DFT results

TiSe5 in Cmcm; r2SCAN+D4; α<sub>sol</sub> (flat surface): 55 %; −ε′/ε″ (633 nm): 0.14; 633 nm reflectivity: 52 %; polarization-dependent reflectance difference (633 nm): 37 points
Sr3NdGe4O12 in P4/mmm; r2SCAN+rVV10; α<sub>sol</sub> (flat surface): 59 %; average C<sub>abs</sub>/V of a small sphere in water (λ = 700–1350 nm): 36.5 μm² per μm³; average C<sub>abs</sub>/V of a small sphere in water (λ = 400–700 nm): 1.2 μm² per μm³
KTe<sub>2</sub> in Pmma, wavelength: 633, thickness: 10; DFT (r2SCAN); α<sub>sol</sub> (flat surface): 42 %; luminous transmittance in daylight (10 nm film): 57 %; hyperbolic window width ΔE: 2.75 eV; polarization-dependent reflectance difference (633 nm): 75 points
WVTiMg<sub>2</sub>N<sub>5</sub> in P6<sub>3</sub>mc, wavelength: 633, thickness: 10; DFT (r2SCAN); α<sub>sol</sub> (flat surface): 65 %; luminous transmittance in daylight (10 nm film): 59 %; average C<sub>abs</sub>/V of a small sphere in water (λ = 400–700 nm): 8.8 μm² per μm³; average C<sub>abs</sub>/V of a small sphere in water (λ = 700–1350 nm): 7.2 μm² per μm³; imaginary part of the interband dielectric function averaged over 800–2500 nm: 14.0
NiCrO2 in P21/m, wavelength: 633, thickness: 10; DFT (r2SCAN); α<sub>sol</sub> (flat surface): 72 %; luminous transmittance in daylight (10 nm film): 65 %; hyperbolic window width ΔE: 0.00 eV; polarization-dependent reflectance difference (633 nm): 6 points; redness minus yellowness (a* − b*): 8.0
arsenic monoselenide in I4/mmm; DFT (r2SCAN); α<sub>sol</sub> (flat surface): 41 %; luminous transmittance in daylight (10 nm film): 20 %; −ε′/ε″ (633 nm): 0.58; 633 nm reflectivity: 62 %; polarization-dependent reflectance difference (633 nm): 46 points